Computed values

PtTe in #166 was studied in r²SCAN+D4, where its K0 equals 51 GPa.

Ba2H3I in #164 was studied in r²SCAN, where its K0 equals 29 GPa.